Computed values

crystal, symmetry, system, method, ionisation energy [eV]
ordered ZnSe0.5S0.5, #31, "(100) surface plane, 5.8 Å film", PBE+U, 6.15